DFT results

r2SCANh gives As24 Be1 Mg11 Si12 [P1] a magnetic moment of 0.00 μB per atom.
r2SCAN+rVV10 predicts that H1 Nd1 Se1 [P4/nmm] (remark: 4f moments left out) has a magnetic moment of 0.00 μB per atom.